Relaxed structures from a DFT study of interstitial O near the interface of orthorhombic Hf0.5Zr0.5O2(100) on amorphous SiO2

They can include metastable forms and reference structures, such as a clean host or a free molecule. Learned potentials proposed many of the starting structures, and made any amorphous part.

A periodic cell (Hf25O175Si37Zr25, charge +2, net moment 2 μB), relaxed in r2SCAN:
262
Lattice="11.3069 0 0 0.0483 11.343 0 0 0 25.8547" pbc="T T T"
O 2.81 5.995 0.045
O 11.165 10.27 0.034
O 6.732 1.079 0.151
O 4.702 7.785 0.222
O 9.3 1.887 0.271
O 0.322 6.761 0.272
O 7.153 8.814 0.269
O 2.436 10.857 0.328
O 4.856 4.167 0.409
Zr 9.092 4.123 0.933
Hf 1.047 4.952 0.938
Zr 2.429 1.85 0.955
Zr 4.606 5.927 1.228
Zr 11.313 8.588 1.164
Hf 5.9 2.81 1.342
Hf 3.641 9.532 1.345
Zr 6.86 10.727 1.268
Hf 10.474 0.616 1.422
Hf 8.217 7.414 1.379
O 1.946 8.436 1.737
O 8.809 10.732 1.716
O 4.264 1.587 1.788
O 10.902 3.689 1.828
O 6.545 6.241 1.823
O 7.688 3.337 2.417
O 2.022 3.425 2.443
O 0.958 1.089 2.461
O 9.921 7.937 2.536
O 5.373 10.13 2.477
O 3.208 5.607 2.597
O 8.868 5.635 2.571
O 6.512 1.052 2.736
O 4.182 7.961 2.738
O 11.058 10.237 2.67
O 0.701 6.161 2.895
O 5.299 4.009 3.02
O 7.507 8.674 2.982
O 3.046 10.73 3.013
O 9.798 1.617 3.102
Zr 0.268 2.865 3.619
Zr 7.051 5.129 3.635
Zr 2.42 7.329 3.611
Zr 4.679 0.576 3.678
Zr 9.285 9.707 3.709
Hf 7.975 1.841 4.013
Hf 3.44 4.1 3.989
Hf 10.301 6.321 3.994
Hf 5.695 8.597 4.017
Hf 1.254 10.912 3.986
O 1.266 8.812 4.448
O 3.503 2.009 4.452
O 10.345 4.262 4.5
O 5.846 6.544 4.479
O 8.104 11.118 4.522
O 0.517 1.301 5.029
O 9.589 8.111 5.047
O 7.311 3.582 5.056
O 2.775 5.83 5.081
O 5.081 10.364 5.065
O 1.693 3.571 5.226
O 8.488 5.849 5.216
O 6.176 1.321 5.312
O 3.972 8.094 5.303
O 10.745 10.401 5.258
O 4.689 4.266 5.707
O 0.216 6.546 5.682
O 6.988 8.836 5.704
O 2.497 11.096 5.695
O 9.179 2.035 5.755
Zr 2.328 1.819 6.288
Zr 9.121 4.109 6.296
Zr 4.596 6.354 6.291
Zr 0.094 8.645 6.257
Zr 6.88 10.92 6.301
Hf 10.377 0.651 6.608
Hf 1.374 5.149 6.635
Hf 8.155 7.437 6.596
Hf 3.678 9.699 6.626
Hf 5.874 2.913 6.661
O 6.457 6.253 7.108
O 1.937 8.591 7.121
O 4.163 1.759 7.198
O 10.969 3.997 7.156
O 8.701 10.85 7.179
O 0.84 1.144 7.582
O 9.925 7.972 7.641
O 7.644 3.459 7.72
O 3.15 5.672 7.671
O 5.447 10.247 7.708
O 11.05 10.231 7.823
O 2.015 3.408 7.935
O 8.815 5.713 7.854
O 4.286 8.002 7.887
O 6.554 1.176 7.964
O 0.766 6.29 8.324
O 7.547 8.564 8.344
O 3.092 10.86 8.35
O 9.789 1.781 8.42
O 5.26 3.995 8.41
Zr 0.196 2.923 8.948
Zr 6.97 5.254 8.916
Zr 2.502 7.44 8.866
Zr 9.253 9.749 8.897
Zr 4.771 0.658 8.968
Hf 1.239 10.864 9.114
Hf 10.241 6.466 9.203
Hf 7.957 1.953 9.34
Hf 3.447 4.069 9.337
Hf 5.736 8.715 9.291
O 5.711 6.644 9.682
O 1.26 8.802 9.676
O 10.374 4.416 9.861
O 3.588 2.008 10.007
O 8.322 11.294 9.986
O 0.674 1.255 10.081
O 2.756 5.844 10.247
O 9.641 8.19 10.253
O 7.319 3.725 10.401
O 8.445 6.007 10.413
O 10.761 10.413 10.381
O 5.063 10.459 10.353
O 6.219 1.456 10.601
O 1.637 3.56 10.623
O 3.9 8.223 10.55
O 7.04 8.987 10.941
O 4.691 4.338 11.05
O 0.119 6.645 11.029
O 2.304 10.903 11.016
O 9.174 2.232 11.138
Zr 2.201 1.582 11.498
Zr 9.048 4.305 11.514
Zr 4.479 6.412 11.47
Zr 0.221 8.748 11.496
Hf 9.998 0.438 11.669
Zr 6.793 10.984 11.692
Hf 1.227 5.256 11.838
Hf 8.276 7.592 11.849
Hf 5.926 3.058 12.077
O 6.417 6.426 12.145
Hf 3.554 9.635 12.051
O 1.939 8.572 12.432
O 10.871 3.989 12.521
O 0.291 1.484 12.56
O 8.486 11.145 12.631
O 2.97 5.88 12.825
O 9.939 8.222 12.889
O 3.434 0.787 12.982
O 8.796 5.834 13.01
O 10.982 10.391 12.991
O 6.082 1.278 13.097
O 5.233 10.372 13.124
O 7.441 3.843 13.215
O 4.637 7.779 13.176
O 1.898 3.243 13.26
Si 0.28 2.85 13.401
O 4.495 3.336 13.511
O 7.328 8.328 13.529
Si 6.131 7.289 13.568
Si 4.829 0.501 13.794
O 0.774 5.84 13.77
Si 10.325 9.328 14.038
Si 7.806 5.179 14.152
Si 2.247 6.075 14.335
Si 3.161 3.451 14.375
O 6.485 6.06 14.605
O 2.887 9.752 14.559
O 11.034 2.593 14.841
O 0.307 8.753 14.833
O 2.907 4.839 15.142
O 9.188 9.628 15.137
O 2.453 7.327 15.322
O 4.825 0.722 15.408
Si 1.774 8.767 15.449
O 3.931 9.587 15.41
O 2.865 2.302 15.474
O 8.661 4.967 15.497
O 0.353 0.206 16.031
Si 11.063 1.703 16.189
Si 4.122 1.842 16.386
O 9.469 7.353 16.41
O 5.049 3.179 16.536
O 9.508 1.539 16.582
Si 9.117 8.932 16.62
Si 9.392 5.764 16.72
O 1.621 9.409 16.918
O 10.8 5.004 16.989
O 0.561 2.605 17.257
O 7.499 3.054 17.315
Si 0.415 10.455 17.257
O 7.675 9.124 17.371
O 10.309 9.671 17.456
Si 6.049 3.589 17.748
Si 8.711 2.152 17.846
O 3.692 1.396 17.887
Si 11.104 3.797 18.049
O 6.114 5.166 18.122
O 8.657 5.582 18.132
O 0.708 11.315 18.586
O 8.12 0.916 18.676
O 9.763 3.09 18.661
Si 7.005 8.91 18.864
Si 7.338 5.816 19.003
O 5.567 2.77 19.055
O 0.734 4.329 19.222
O 5.396 9.062 19.155
O 7.274 7.386 19.283
Si 4.263 1.866 19.357
O 1.289 6.916 19.664
O 7.721 9.951 19.867
Si 8.381 0.045 20.003
Si 0.226 10.928 20.084
O 4.724 0.561 20.162
O 0.516 9.361 20.221
Si 1.124 5.43 20.299
O 9.981 11.181 20.27
O 3.295 2.682 20.389
O 7.456 5.062 20.422
O 3.058 8.752 20.453
Si 1.545 8.209 20.615
Si 4.667 8.818 20.602
O 2.533 5.081 20.986
O 0.936 0.488 21.163
O 7.831 0.895 21.235
O 5.032 4.455 21.195
O 5.19 7.464 21.327
Si 3.544 3.925 21.433
O 11.324 5.51 21.495
Si 4.67 0.172 21.738
Si 6.549 4.643 21.687
O 5.065 9.948 21.698
O 1.136 7.792 22.144
O 7.135 3.271 22.278
O 3.227 0.4 22.366
Si 7.167 1.676 22.44
Si 1.666 0.663 22.57
O 5.684 1.062 22.628
Si 0.369 6.473 22.747
O 6.505 5.805 22.831
Si 5.438 7.021 22.859
O 3.408 3.642 23.037
O 1.39 2.136 23.185
O 4.029 6.574 23.531
O 1.516 5.824 23.7
O 10.371 6.721 23.653
O 1.204 10.912 23.67
O 8.078 1.419 23.764
O 6.014 8.235 23.786
Si 2.524 2.841 24.137
Si 2.697 6.654 24.427
O 2.27 8.225 24.797
O 3.323 1.726 24.982
Si 10.163 6.438 25.248
Si 7.924 1.915 25.265
Si 5.748 8.729 25.283
Si 1.117 11.093 25.254
O 1.883 3.569 25.508
O 10.656 4.779 25.515
O 7.421 3.415 25.634
O 5.157 10.184 25.716
O 0.601 1.221 25.794
O 8.62 5.905 25.809
O 9.672 7.996 25.838

A periodic cell (Hf25O175Si37Zr25), relaxed in r2SCAN:
262
Lattice="11.3069 0 0 0.0483 11.343 0 0 0 25.8547" pbc="T T T"
O 11.174 10.268 0.03
O 6.724 1.054 0.153
O 2.862 6.002 0.156
O 4.931 7.648 0.222
O 9.299 1.859 0.261
O 0.332 6.766 0.308
O 7.253 8.83 0.252
O 4.87 4.103 0.396
O 2.435 10.914 0.366
Zr 2.421 1.834 0.946
Zr 9.109 4.102 0.933
Hf 1.086 4.962 0.941
Hf 3.545 9.293 1.059
Zr 11.291 8.597 1.175
Zr 4.639 5.832 1.28
Zr 6.831 10.685 1.271
Hf 10.461 0.604 1.431
Hf 5.908 2.765 1.351
Hf 8.227 7.386 1.392
O 8.796 10.727 1.735
O 4.252 1.578 1.773
O 10.914 3.661 1.813
O 6.592 6.182 1.843
O 1.856 8.428 1.875
O 7.69 3.305 2.418
O 2.029 3.401 2.437
O 5.326 10.073 2.411
O 0.94 1.077 2.457
O 9.915 7.913 2.549
O 8.898 5.595 2.571
O 6.483 1.012 2.74
O 3.215 5.574 2.658
O 4.161 7.908 2.65
O 11.038 10.225 2.676
O 0.704 6.101 2.922
O 5.293 4.01 2.999
O 7.489 8.655 2.964
O 3.014 10.706 3.015
O 9.785 1.605 3.105
Zr 4.6 0.495 3.616
Zr 0.267 2.842 3.611
Zr 7.064 5.103 3.64
Zr 2.427 7.317 3.615
Zr 9.272 9.687 3.714
Hf 7.949 1.804 4.015
Hf 3.435 4.067 4.013
Hf 10.31 6.289 4.003
Hf 5.652 8.579 3.958
Hf 1.259 10.873 3.974
O 3.498 1.973 4.452
O 10.335 4.228 4.504
O 5.824 6.518 4.455
O 1.24 8.783 4.482
O 8.09 11.088 4.518
O 0.512 1.273 5.029
O 9.577 8.083 5.05
O 5.069 10.329 5.041
O 7.299 3.548 5.056
O 2.759 5.801 5.117
O 1.685 3.542 5.227
O 8.477 5.819 5.208
O 3.945 8.072 5.248
O 6.186 1.286 5.333
O 10.716 10.377 5.262
O 4.688 4.235 5.712
O 0.19 6.509 5.705
O 6.964 8.799 5.673
O 2.48 11.067 5.706
O 9.168 2.005 5.753
Zr 2.319 1.789 6.284
Zr 9.115 4.075 6.293
Zr 4.587 6.336 6.276
Zr 0.081 8.624 6.262
Zr 6.863 10.883 6.289
Hf 10.373 0.628 6.605
Hf 1.371 5.122 6.646
Hf 8.137 7.416 6.583
Hf 3.665 9.669 6.611
Hf 5.868 2.87 6.665
O 6.448 6.214 7.093
O 1.942 8.54 7.102
O 4.149 1.723 7.194
O 10.957 3.959 7.154
O 8.688 10.826 7.165
O 0.836 1.123 7.599
O 9.908 7.948 7.641
O 7.638 3.422 7.723
O 3.154 5.644 7.686
O 5.427 10.223 7.693
O 8.8 5.683 7.84
O 4.296 7.966 7.843
O 11.044 10.216 7.816
O 2.001 3.385 7.933
O 6.535 1.152 7.983
O 0.761 6.252 8.334
O 7.536 8.547 8.32
O 9.773 1.743 8.424
O 5.253 3.954 8.418
O 3.075 10.81 8.355
Zr 6.968 5.213 8.91
Zr 2.503 7.426 8.859
Zr 9.234 9.742 8.888
Zr 4.755 0.628 8.976
Zr 0.182 2.892 8.957
Hf 1.224 10.85 9.128
Hf 10.225 6.433 9.186
Hf 3.43 4.043 9.334
Hf 5.73 8.692 9.278
Hf 7.942 1.924 9.358
O 1.219 8.787 9.614
O 5.726 6.607 9.666
O 10.32 4.364 9.826
O 3.543 1.978 9.968
O 8.276 11.269 9.961
O 0.625 1.229 10.117
O 9.625 8.171 10.24
O 2.744 5.823 10.252
O 5.074 10.426 10.337
O 7.31 3.704 10.426
O 8.435 5.988 10.409
O 10.733 10.398 10.365
O 3.917 8.168 10.471
O 6.19 1.439 10.626
O 1.617 3.555 10.63
O 7.035 8.961 10.93
O 4.67 4.294 11.05
O 0.036 6.569 11.011
O 2.311 10.891 11.054
O 9.181 2.217 11.152
Zr 4.485 6.379 11.441
Zr 2.204 1.582 11.514
Zr 9.058 4.292 11.513
Zr 0.179 8.692 11.457
Hf 10.042 0.433 11.68
Zr 6.769 10.972 11.706
Hf 8.288 7.581 11.846
Hf 1.261 5.293 11.867
Hf 5.922 3.059 12.131
O 6.422 6.398 12.143
Hf 3.513 9.529 12.054
O 1.924 8.296 12.174
O 10.886 4.022 12.539
O 0.312 1.511 12.614
O 8.491 11.144 12.592
O 3.03 5.869 12.843
O 9.95 8.196 12.907
O 3.49 1.062 12.992
O 8.801 5.837 13.014
O 10.993 10.359 12.955
O 6.107 1.28 13.133
O 4.654 7.8 13.111
O 5.136 10.424 13.12
O 7.462 3.842 13.244
O 1.92 3.344 13.273
Si 0.318 2.899 13.423
Si 6.131 7.289 13.542
O 7.313 8.343 13.502
O 4.568 3.491 13.595
Si 4.803 0.551 13.818
O 0.818 5.955 13.763
O 2.501 9.829 13.869
Si 10.385 9.303 14.052
Si 7.818 5.191 14.162
Si 2.292 6.22 14.335
Si 3.187 3.582 14.395
O 6.5 6.086 14.608
O 11.1 2.67 14.879
O 0.354 8.815 14.887
O 9.196 9.602 15.114
O 2.893 4.962 15.176
O 2.573 7.529 15.21
O 3.163 10.179 15.178
O 4.878 0.822 15.425
Si 1.926 9.025 15.361
O 2.888 2.415 15.483
O 8.673 4.993 15.514
O 0.342 0.243 16.024
Si 11.096 1.749 16.207
Si 4.129 1.91 16.387
O 9.486 7.363 16.447
O 9.526 1.623 16.567
O 5.05 3.249 16.592
Si 9.122 8.946 16.611
Si 9.407 5.777 16.745
O 1.572 9.406 16.949
O 10.81 5.015 17.039
Si 0.403 10.47 17.244
O 0.581 2.633 17.307
O 7.506 3.076 17.357
O 7.666 9.104 17.364
O 10.261 9.737 17.46
Si 6.059 3.606 17.802
O 3.684 1.441 17.882
Si 8.732 2.175 17.854
Si 11.113 3.813 18.104
O 6.122 5.175 18.209
O 8.661 5.582 18.153
O 0.585 0.062 18.554
O 8.173 0.906 18.659
O 9.769 3.097 18.703
Si 7.015 8.902 18.864
O 5.588 2.743 19.087
Si 7.367 5.824 19.055
O 5.404 9.016 19.163
O 0.699 4.336 19.317
O 7.324 7.397 19.329
Si 4.26 1.862 19.358
O 1.266 6.911 19.689
O 7.71 9.968 19.854
Si 8.395 0.046 19.998
Si 0.224 10.957 20.049
O 4.691 0.533 20.143
O 0.558 9.395 20.068
O 9.98 11.156 20.328
O 3.304 2.679 20.402
Si 1.164 5.442 20.365
O 7.503 5.074 20.475
O 3.066 8.729 20.451
Si 1.53 8.243 20.577
Si 4.673 8.782 20.613
O 2.629 5.117 20.937
O 0.95 0.475 21.153
O 7.827 0.915 21.209
O 5.082 4.404 21.201
Si 3.576 3.929 21.434
O 5.188 7.434 21.354
Si 4.665 0.152 21.722
Si 6.58 4.632 21.724
O 0.173 5.514 21.65
O 5.078 9.932 21.689
O 1.034 7.944 22.097
O 7.175 3.262 22.313
O 3.228 0.376 22.362
Si 7.17 1.664 22.44
Si 1.67 0.659 22.567
O 5.678 1.065 22.592
Si 0.435 6.612 22.82
O 6.494 5.778 22.868
Si 5.454 7.024 22.9
O 3.392 3.679 23.033
O 1.404 2.143 23.157
O 4.075 6.68 23.655
O 10.383 6.753 23.674
O 6.157 8.23 23.746
O 1.198 10.925 23.673
O 8.064 1.369 23.766
O 1.6 6.202 23.85
Si 2.524 2.853 24.13
Si 2.807 6.941 24.661
O 3.318 1.728 24.96
O 2.638 8.47 25.16
Si 7.918 1.885 25.267
Si 10.182 6.43 25.264
Si 5.87 8.677 25.253
Si 1.126 11.099 25.259
O 1.88 3.58 25.486
O 10.682 4.782 25.514
O 7.433 3.39 25.628
O 5.198 10.102 25.639
O 0.587 1.226 25.785
O 8.635 5.885 25.81
O 9.677 7.979 25.85

A periodic cell (Hf25O175Si37Zr25, charge -1, net moment 1 μB), relaxed in r2SCAN:
262
Lattice="11.3069 0 0 0.0483 11.343 0 0 0 25.8547" pbc="T T T"
O 9.692 7.975 0.013
O 11.192 10.251 0.035
O 6.734 1.054 0.152
O 2.883 5.993 0.154
O 4.951 7.633 0.221
O 7.27 8.825 0.246
O 9.312 1.869 0.281
O 0.358 6.773 0.313
O 4.883 4.106 0.392
O 2.45 10.906 0.375
Zr 2.417 1.831 0.967
Zr 9.118 4.112 0.959
Hf 1.106 4.972 0.979
Hf 3.563 9.291 1.072
Zr 11.299 8.591 1.203
Zr 4.648 5.826 1.302
Zr 6.841 10.681 1.278
Hf 10.467 0.598 1.447
Hf 5.91 2.769 1.359
Hf 8.232 7.386 1.407
O 8.805 10.727 1.731
O 4.255 1.583 1.767
O 10.92 3.673 1.832
O 6.602 6.181 1.85
O 1.872 8.425 1.87
O 7.689 3.306 2.427
O 2.023 3.397 2.443
O 5.317 10.069 2.395
O 0.942 1.076 2.467
O 3.183 5.567 2.641
O 8.896 5.598 2.59
O 4.17 7.89 2.649
O 9.915 7.911 2.566
O 6.487 1.008 2.732
O 11.041 10.223 2.686
O 0.691 6.109 2.93
O 5.285 4.031 2.992
O 7.486 8.672 2.954
O 3.014 10.703 3.023
O 9.791 1.607 3.109
Zr 4.603 0.499 3.627
Zr 0.258 2.848 3.639
Zr 2.43 7.319 3.631
Zr 7.065 5.106 3.664
Zr 9.284 9.676 3.737
Hf 7.951 1.807 4.024
Hf 3.425 4.072 4.022
Hf 10.308 6.283 4.04
Hf 5.656 8.579 3.963
Hf 1.262 10.875 3.993
O 3.484 1.98 4.431
O 10.324 4.224 4.521
O 5.834 6.522 4.458
O 1.237 8.781 4.484
O 8.093 11.084 4.508
O 0.507 1.28 5.047
O 5.072 10.326 5.024
O 7.294 3.546 5.058
O 2.755 5.801 5.106
O 9.562 8.076 5.065
O 1.68 3.553 5.24
O 8.473 5.809 5.242
O 3.934 8.073 5.236
O 6.187 1.284 5.301
O 10.723 10.373 5.272
O 4.677 4.238 5.714
O 0.193 6.512 5.719
O 6.954 8.784 5.672
O 2.466 11.075 5.711
O 9.163 1.998 5.759
Zr 2.317 1.811 6.305
Zr 9.097 4.07 6.347
Zr 4.564 6.35 6.296
Zr 0.075 8.615 6.287
Zr 6.881 10.884 6.28
Hf 10.386 0.632 6.628
Hf 8.102 7.394 6.628
Hf 3.641 9.665 6.604
Hf 5.854 2.864 6.654
Hf 1.389 5.135 6.695
O 4.166 1.653 7.104
O 6.402 6.179 7.136
O 1.931 8.516 7.108
O 10.954 3.978 7.179
O 8.71 10.817 7.152
O 0.858 1.137 7.631
O 9.889 7.934 7.643
O 5.411 10.244 7.646
O 7.593 3.43 7.721
O 3.142 5.728 7.67
O 4.296 8.001 7.847
O 11.059 10.216 7.836
O 6.575 1.129 7.921
O 8.737 5.678 7.889
O 2.035 3.442 7.965
O 7.515 8.595 8.307
O 9.781 1.761 8.396
O 5.169 3.825 8.447
O 0.744 6.259 8.365
O 3.065 10.718 8.359
Zr 4.787 0.586 8.902
Zr 2.523 7.423 8.888
Zr 9.23 9.724 8.893
Zr 0.209 2.893 8.979
Zr 6.823 5.198 9.021
Hf 10.191 6.398 9.196
Hf 1.234 10.83 9.176
Hf 7.96 1.919 9.327
Hf 5.706 8.752 9.286
O 3.207 1.714 9.648
Hf 3.448 3.907 9.577
O 1.197 8.75 9.637
O 5.737 6.747 9.669
O 10.295 4.354 9.833
O 8.295 11.275 9.947
O 0.543 1.194 10.167
O 9.601 8.134 10.236
O 2.743 5.79 10.304
O 5.145 10.489 10.275
O 7.356 3.651 10.393
O 8.378 5.967 10.443
O 10.705 10.35 10.377
O 6.179 1.456 10.548
O 3.875 8.262 10.533
O 1.516 3.538 10.635
O 5.03 4.64 10.891
O 7.05 8.997 10.94
O 11.321 6.549 11.041
O 9.188 2.197 11.146
O 2.197 10.79 11.132
O 3.857 2.665 11.332
Zr 9.033 4.274 11.522
Zr 4.457 6.528 11.473
Zr 0.17 8.665 11.455
Zr 2.158 1.496 11.577
Hf 10.036 0.423 11.665
Zr 6.764 10.983 11.676
Hf 1.232 5.269 11.871
Hf 8.242 7.586 11.852
Hf 5.839 3.053 12.012
O 6.4 6.523 12.172
O 1.861 8.258 12.333
Hf 3.342 9.605 12.431
O 10.861 3.995 12.551
O 8.484 11.151 12.592
O 0.275 1.478 12.671
O 3.024 5.815 12.864
O 9.912 8.2 12.895
O 8.78 5.832 13.019
O 11.007 10.343 12.973
O 3.371 0.671 13.065
O 6.011 1.283 13.08
O 5.262 10.341 13.147
O 7.402 3.849 13.211
O 1.898 3.26 13.301
O 4.609 7.806 13.254
Si 0.281 2.881 13.447
O 4.542 3.455 13.593
Si 6.123 7.334 13.605
O 7.331 8.357 13.577
Si 4.809 0.453 13.803
O 0.804 5.848 13.799
Si 10.35 9.293 14.03
Si 7.776 5.176 14.137
O 2.712 9.817 14.307
Si 3.171 3.505 14.399
Si 2.283 6.107 14.351
O 6.477 6.079 14.622
O 11.045 2.688 14.909
O 0.292 8.706 14.866
O 9.217 9.629 15.142
O 2.876 4.864 15.212
O 2.51 7.394 15.281
Si 1.853 8.877 15.269
O 4.82 0.663 15.431
O 2.887 2.319 15.476
O 8.648 4.979 15.494
O 0.371 0.268 16.002
Si 11.078 1.748 16.218
Si 4.129 1.813 16.371
O 9.498 7.351 16.447
O 5.066 3.146 16.545
O 9.524 1.552 16.624
Si 9.197 8.944 16.622
Si 9.388 5.76 16.712
O 1.745 9.493 16.788
O 10.785 4.992 17.032
Si 0.523 10.475 17.183
O 0.556 2.619 17.335
O 7.507 3.066 17.331
O 7.764 9.14 17.416
O 10.415 9.683 17.427
Si 6.046 3.575 17.755
O 3.697 1.382 17.884
Si 8.705 2.156 17.871
Si 11.082 3.808 18.114
O 6.096 5.153 18.148
O 8.638 5.57 18.121
O 0.826 11.336 18.526
O 8.075 0.928 18.696
O 9.74 3.086 18.717
Si 7.065 8.906 18.887
Si 7.336 5.803 19.007
O 5.572 2.747 19.06
O 5.452 9.059 19.184
O 0.661 4.346 19.325
O 7.3 7.374 19.3
Si 4.266 1.842 19.351
O 1.29 6.908 19.697
O 7.786 9.937 19.903
Si 8.428 0.045 19.996
Si 0.297 10.95 20.003
O 0.55 9.374 20.096
O 10.049 11.234 20.142
O 4.732 0.534 20.154
O 3.299 2.652 20.39
O 7.469 5.049 20.424
Si 1.162 5.439 20.37
O 3.085 8.74 20.431
Si 1.552 8.239 20.589
Si 4.694 8.794 20.617
O 2.626 5.086 20.923
O 0.975 0.449 21.154
O 5.075 4.364 21.207
O 7.933 0.856 21.275
O 5.198 7.438 21.349
Si 3.566 3.897 21.434
Si 4.689 0.159 21.735
Si 6.58 4.608 21.697
O 0.179 5.524 21.659
O 5.08 9.934 21.71
O 1.074 7.937 22.111
O 7.211 3.244 22.264
O 3.252 0.406 22.363
Si 7.222 1.651 22.45
Si 1.685 0.653 22.576
O 5.726 1.057 22.589
O 6.51 5.763 22.832
Si 0.458 6.612 22.839
Si 5.471 7.01 22.895
O 3.375 3.659 23.03
O 1.392 2.135 23.158
O 4.094 6.658 23.644
O 10.407 6.76 23.69
O 6.176 8.209 23.745
O 1.225 10.915 23.68
O 8.098 1.392 23.788
O 1.627 6.188 23.852
Si 2.508 2.845 24.145
Si 2.834 6.931 24.665
O 3.305 1.716 24.962
O 2.672 8.464 25.148
Si 7.933 1.894 25.292
Si 10.202 6.432 25.284
Si 5.885 8.664 25.255
Si 1.141 11.087 25.271
O 1.877 3.578 25.499
O 10.696 4.789 25.536
O 7.443 3.397 25.64
O 5.213 10.091 25.627
O 0.593 1.213 25.789
O 8.648 5.887 25.819
